## Hf6CoPt2 (Amm2)
r²SCAN results
N(EF) including spin-orbit coupling: 0.83 per eV per atom
cohesive energy per atom with spin-orbit coupling (SOC): 6.25 eV/atom